Computed values

| crystal | theory | remark | result |
|---|---|---|---|
| a-Al–Ba–Hf–O (27.8 at.% Al, 6.8 at.% Ba, 5.6 at.% Hf and 59.8 at.% O) | r2SCAN+rVV10 | a learned potential made the glass; this method failed its lab check; its conductivities tend to be low | harmonic (Allen-Feldman) thermal conductivity at 100 K 0.351 W m-1 K-1; harmonic (Allen-Feldman) thermal conductivity at 150 K 0.509 W m-1 K-1; harmonic (Allen-Feldman) thermal conductivity at 200 K 0.628 W m-1 K-1; harmonic (Allen-Feldman) thermal conductivity at 250 K 0.716 W m-1 K-1; harmonic (Allen-Feldman) thermal conductivity at 400 K 0.867 W m-1 K-1; harmonic (Allen-Feldman) thermal conductivity at 500 K 0.917 W m-1 K-1 |
| amorphous Ge22Sn12Te66 | r2SCAN+rVV10 | a learned potential made the glass; this method failed its lab check; its conductivities tend to be low | harmonic (Allen-Feldman) thermal conductivity at 600 K 0.150 W m-1 K-1 |